Calculated properties

Compound  Symmetry  Case  Functional  Remark  Result
wurtzite Zn0.67Mg0.33O with La on 4.17% of the cation sites and compensating vacancies on 2.08% of the cation sites  -  stress-free, one quasi-random Zn29Mg16La2O48 cell  DFT-PBEsol  the same calculation in r2SCAN+rVV10 missed its lab check  basal-plane high-frequency permittivity ε_∞,11, 3 ∥ c 4.06; electronic dielectric constant along [0001] 4.15
V_O with added Cl near the a-HfO2/a-InGaZnO4 interface  -  5.7 Å from interface 1 on the amorphous HfO2 side  DFT (r2SCAN)  one site in one model; a lower structure may be missing; includes a wider rearrangement of the stack; not checked against measurements  energy released on binding a free Cl atom, with the Fermi level at mid-gap of amorphous InGaZnO4 1.38 eV; detachment energy of chlorine as a free atom when the Fermi level lies at the conduction band edge of amorphous InGaZnO4 2.14 eV
gas-phase complex formed between MoF5 and (CH3)3CNH2 before protolysis releases HF and leaves Mo((CH3)3CNH)F4  -  S = 1/2  PW6B95-D3(BJ)//ωB97X-D3(BJ)  not checked against measurements  relative enthalpy at 298 K (vs. separated reactants) -150.1 kJ mol⁻¹
adsorbed N2 on Mo(110) (cyclopentadienyl precoverage 2.3 nm⁻²)  -  surface cell area 1.75 nm²  optB88-vdW//rev-vdW-DF2  the same calculation in rev-vdW-DF2 missed its lab check on clean surfaces  adsorption energy ΔE_ads (exothermic negative) -1.52 eV
hydrogen interstitial defect in a-In-Mg-O, In/Mg = 5/1  -  sample #3, 145 atoms  DD-PBE0  a learned potential made the glass; not checked against measurements  charge transition level ε(+1/-1) below the CBM using the lowest-energy site of each charge state (-1 state restricted to the hydride) -1.04 eV; +1/-1 transition level depth below the conduction band edge, from the global-minimum site of each charge state -0.75 eV
planar-constrained hexagonal h-ZnO with 25% of the cations replaced by Be  -  Zn36Be12O48 SQS supercell, one configuration, coherent with wurtzite (0001) at 0% biaxial strain  r²SCAN+rVV10  -  effective number of nearest neighbors of Zn 3.4; mean bond length at Zn sites 1.901 Å; effective number of nearest neighbors of Be 3.0; mean bond length at Be sites 1.558 Å; effective number of nearest neighbors of O 2.6; mean bond length at O sites 1.735 Å
clean Si(111)-2×2 with adatoms  -  band of the Si-Si stretch of SiH bonded to two Cl and Si (mixed with the symmetric Si-Cl stretch of Cl bonded to Si; motion of the slab's own bonds; one mode per cell) at the reacting site after the step SiH2Cl2(g) → SiHCl2* + H* (at an adatom and the nearest rest atom (bare Si and bare Si)), cell area 1.5 nm²  DFT-PBEsol  not checked against measurements; the product may have lower forms; less sure, as it couples to atoms that were held  surface-normal component of the infrared intensity per cell 16 km/mol
a-In–Ga–Zn–O with cation ratio In:Ga:Zn = 2:3:1  -  Zn atom (bonded to 5 O and 1 H; to 5 O without the defect; 1.96 Å from the defect) at interstitial H (charge -1; as H on metal; nearest metals Zn at 1.7 Å, Zn at 2.0 Å, In at 2.4 Å, In at 2.8 Å and Ga at 3.6 Å)  HSE06 on r²SCAN geometries  such values missed their lab check; a learned potential made the glass; usually not the lowest form at this charge; includes a lasting rearrangement of the glass  zinc-67 quadrupolar coupling C_Q 17.7 MHz
h-BN  P63/mmc  Mg on B's site, net spin 1 μB at charge 0 and 0 μB at charge -1  DD-r²SCAN  it has rearranged away from the named sites  (0/−1) level relative to the valence band maximum 2.46 eV; (0/−1) level's depth below the conduction band minimum 4.28 eV
beta-Si3N4  P6_3/m, No. 176  point defect Hg_Si, charge state +1, total spin 3/2, approximate point group C1  hybrid DFT (HSE06)  the ground state is unsure  net unpaired spin on all mercury atoms combined 0.13 electrons; net unpaired spin on all nitrogen atoms combined 2.87 electrons; net unpaired spin on all silicon atoms combined 0.00 electrons
reaction NiCp(NO)(g) + 5/2 [AlH(CH3)2]2(g) → NiAl(s) + AlCp(g) + 3 Al(CH3)3(g) + HCHO(g) + 3 H2(g) + 1/2 N2(g)  -  -  r²SCAN+rVV10//rev-vdW-DF2  this method missed its lab check, putting depositions too far uphill  ΔE_el for the reaction 0.73 eV; Gibbs reaction energy at 200 °C, all gases at 1 bar each -2.92 eV; Gibbs reaction energy at 300 °C, all gases at 1 bar each -3.60 eV; Gibbs reaction energy at 400 °C, all gases at 1 bar each -4.28 eV
GaAs  -  S_As-Ga_As complex, charge 0, spin 1/2, about C1 symmetry, nucleus: S with 4 Ga at 2.43 to 2.52 Å, part of the defect, 4.06 Å from the atom with the most spin  PBEsol on HSE06 geometries  sensitive to the k-mesh; the isotropic part lacks core polarization  isotropic ³³S hyperfine constant -0.83 MHz; uniaxial hyperfine constant (A∥ − a)/2 of sulfur-33 0.30 MHz
TiI4(ads) on Al3Ti(110) (Al-term., 7.1 CH3/nm² preadsorbed)  -  surface cell area 1.4 nm²  RPBE//rev-vdW-DF2  the same calculation in rev-vdW-DF2 missed its lab check on clean surfaces; the layer has a lower arrangement that the search missed; the search may have missed a lower arrangement of the layer; the layer is metastable; it binds differently on the clean surface  adsorption energy difference from the bare surface (positive if weaker) 1.27 eV
regular As-As bond with an added O atom near the Al2O3/As-terminated GaAs(001) interface  -  distance from interface 1 1.0 Å, within GaAs, upper (001) face ending in As and adjoining Al2O3  DFT (r2SCAN)  one site in one model; the passivant doesn't stay bonded at the defect; the defect moves or rebonds away from this site; includes a wider rearrangement of the stack; not checked against measurements  detachment energy of oxygen as a free atom, with the charge state staying at 0 5.16 eV; detachment energy of oxygen as a free atom, with the charge state staying at -1 5.50 eV; E_bind(O) (relative to the isolated atom, ε_F at the VBM of GaAs, positive if exothermic) 5.16 eV
hydroxylated (101) face of α-cristobalite SiO2 with 4.9 OH nm⁻² present as single silanols  -  gain peak (mostly the bend of CH bonded to two O) in the infrared difference spectrum (after less before, reacting groups only, field normal to the surface, 20 cm-1 line width) of the step O-HfCl3* + HCOOH → O-HfCl2(O2CH)* + HCl (earlier: HfCl4 binds at O-H and loses Cl as HCl), cell area 1.6 nm²  r²SCAN+rVV10  such values missed their lab check in r2SCAN+rVV10; the product may have lower forms  harmonic normal-mode frequency 1309 cm⁻¹
a-SiO2/a-InGaZnO4 stack (model 2)  -  O atom (bonded to 1 Si at 1.61 Å, 1 Zn at 1.97 Å and 1 In at 2.37 Å; 5.7 Å from the defect's centre; 0.1 Å into the amorphous SiO2 from the interface) at an O vacancy with added H (charge +1; 1.0 Å into the amorphous InGaZnO4 from the interface) in a stack  r²SCAN ΔSCF on HSE06 geometries  atoms' shifts narrowly missed their lab check; one small model of the interface; includes a wider rearrangement of the stack; includes this model's interface dipole  ΔE_B(O 1s) referenced to the average line position inside the a-InGaZnO4 layer without the defect 0.50 eV
4H-SiC  P63mc  Mg on Si's site next to interstitial C, on the quasi-cubic site of Si, net spin 0 μB at charge 0 and 1 μB at charge -1  hybrid DFT (HSE06)  other motions may carry the capture; such barriers missed their lab check, and real ones can be far lower  Marcus-theory energy barrier to electron capture, initial charge 0 0.09 eV
Ta2N  P-3m1  randomly placed F atoms on N sites, 3.0 per 100 lattice sites, or 9% of the N sites  DFT-PBEsol  many defects may have changed form on relaxing  rms displacement u_rms of atoms from their lattice sites 0.18 Å; peak principal strain w.r.t. the perfect crystal of equal volume, any cell, error up to 2 percentage points 1.0 %
MgO  -  point defect Nb_Mg, charge +2, spin 1/2, about D4h symmetry, nucleus: Mg with 6 O at 2.05 to 2.15 Å, 3.04 Å from the atom with the most spin, mean of 4 alike  DD-PBE0 on HSE06 geometries  the isotropic part lacks core polarization  ²⁵Mg isotropic hyperfine coupling constant -0.74 MHz; anisotropic ²⁵Mg hyperfine coupling constant b (A∥ = a + 2b) -0.14 MHz
MgZnSe2  P-4m2  As on Se's site, an ordered alloy  G₀W₀@r²SCAN + r²SCAN+rVV10 relaxation energies  a charge may not be stable; an unsure finite-size correction; the host's gap may be too narrow; not converged with the cell's size; not checked against measurements  (+4/+2) level relative to the valence band maximum 0.39 eV
wurtzite ZnO(10-10) bearing 11.9 F per nm² after fluorination  -  N atom (bonded to 2 C, and to Zn of the surface) of intact adsorbed pyridine, adsorption density 0.75 nm⁻²  r²SCAN on r²SCAN+rVV10 geometries  the surface is metastable, as it has a lower form; a bond of the surface opens  initial-state Bader charge of N (no core hole) -1.33 e; Bader charge on N in the core-hole state, including the charge of the hole -1.21 e; adsorbate's uptake of Bader electrons in response to core ionisation (overstates the charge transfer) 0.17
amorphous InGaZnO4 slab bearing 6.9 OH per square nanometer of surface  -  band of the skeletal bend at C bonded to three C and N (mixed with the rock of CH3 bonded to C; the highest in wavenumber of 3 such; one mode per cell) at the reacting site before the step O-H* + O-SiH2(NHtBu)* → (O)2SiH2* + tBuNH2 (earlier: SiH2(NHtBu)2 binds at O-H and loses NHtBu as tBuNH2), cell area 1.2 nm²  DFT-PBEsol  such values missed their lab check in r2SCAN+rVV10; one small patch, and a learned potential made the glass  harmonic normal-mode frequency 437 cm⁻¹
Ru(0001) with one hcp-bound O atom per four top-layer Ru atoms (2×2 periodicity)  -  Cl atom (in Cl3Si; bonded to Si; Cl-Si 2.05 Å) of the adsorbed product of the step Si2Cl6 → SiCl3* + SiCl3* (SiCl3 = trichlorosilyl), adsorption density 0.99 nm⁻²  r²SCAN on r²SCAN+rVV10 geometries  the product may have lower forms  initial-state Bader charge of Cl (no core hole) -0.73 e; Bader charge on Cl in the core-hole state, including the charge of the hole -0.04 e; adsorbate's uptake of Bader electrons in response to core ionisation (overstates the charge transfer) 0.71
bare amorphous Al2O3  -  recoil ejection of O from the surface, PKA: O with 3 O–Al bonds to the surface, depth from topmost atom: 0.71 Å, direction: outward normal, cell: 1.11 nm², temperature: 0 K  DFT (r2SCAN)  not checked against measurements; a learned potential made the glass  energy to remove a neutral O atom to infinity without relaxation 9.21 eV
the transition state of the gas-phase oxidative addition Rh(MeCp) + CH3OH → RhH(CH3O)(MeCp)  -  triplet path  ωB97X-D3(BJ)  -  imaginary frequency ν‡ (absolute value) 1192 cm⁻¹; sum of Hirshfeld charges on the atoms of the first reactant 0.14 e; sum of atomic spin populations over the first reactant 1.71
monoclinic ZrO2  P2_1/c, No. 14  Sc_Zr-C_O complex, charge 0, spin 1/2, on the O site with 3 Zr at a mean 2.09 Å, about C1 symmetry, nucleus: Zr with 6 O at 2.04 to 2.34 Å and 1 C at 2.41 Å, 2.41 Å from the atom with the most spin  hybrid DFT (HSE06)  this charge is never the stable one; the isotropic part is numerically unsure by about 3 MHz; the isotropic part lacks core polarization  smallest-magnitude principal value of the ⁹¹Zr hyperfine tensor -12.2 MHz; zirconium-91 principal hyperfine coupling (intermediate in magnitude) -14.2 MHz; ⁹¹Zr principal hyperfine coupling constant of largest magnitude -24.7 MHz
anatase TiO2  I41/amd  Co on Ti's site, charge 0, spin 1/2, about C2v symmetry, nucleus: Co with 6 O at 1.77 to 1.92 Å, part of the defect and with the most spin  r²SCAN on HSE06 geometries  transition-metal guests' couplings missed their lab check; a lower, rearranged state exists; the orbital term is left out, and may be large; in a test radical the isotropic part was over 25% off the all-electron value  isotropic HFC a_iso for cobalt-59 -107 MHz; b(⁵⁹Co) (defined by A_∥ = a + 2b) -150 MHz
otherwise clean InP(111)A-2×2  -  reaction H* + H* → H2(g) (recombinative desorption) at two bonded surface atoms (In-H and P-H), 1.80 nm² cell  rev-vdW-DF2//r²SCAN+rVV10  r2SCAN+rVV10 missed its lab check on barriers; a higher saddle may lie on the way  forward activation energy 1.48 eV; backward barrier from the adsorbed products 1.56 eV
slab model of the orthorhombic Pca21 HfO2 (100) surface (free-standing, 6 cation layers)  -  peroxide-type oxygen adsorption on both sides, 2 O per side per 25 Å² cell, polar c-axis  PBEsol on r²SCAN+rVV10 geometries  not checked against measurements; the bare film is only metastable  chemisorption energy per O from O2 as a peroxo species on the bare film (negative when favoured) 0.254 eV
cubic RhAl  Pm-3m, No. 221  randomly distributed W_Rh substitutional defects, 6% of Rh sites, equivalent to 2.8 per 100 total lattice sites, no thermal vibrations, isotropic average  r²SCAN + Kubo-Greenwood on PBEsol geometries  the extrapolation to zero broadening is over 20% unsure  ρ_0 67.9 μΩ-cm; residual resistivity per unit defect concentration 24 μΩ cm per % of sites
a-In–Ga–Zn–O with cation ratio In:Ga:Zn = 3:2:1  -  In atom (neighbours O at 2.12, 2.12, 2.19, 2.22, 2.24 and 2.49 Å; nearest metal Ga at 3.13 Å), no defects, quench #3  r²SCAN ΔSCF  not checked against measurements; a learned potential made the glass  In 3d binding energy relative to the average for indium in the defect-free film 0.25 eV
zinc-blende SiGe  F-43m  Pt on Si's site, an ordered alloy, charge +1, spin 1/2, about C3v symmetry, nucleus: Ge with 3 Si at 2.39 to 2.42 Å and 1 Pt at 2.43 Å, 2.43 Å from the atom with the most spin, mean of 3 alike  PBEsol on HSE06 geometries  sensitive to the k-mesh; rough, as it's sensitive to the k-mesh; the isotropic part lacks core polarization  isotropic hyperfine coupling A_iso of the ⁷³Ge nucleus -2.91 MHz; anisotropic ⁷³Ge hyperfine coupling constant b (A∥ = a + 2b) -1.43 MHz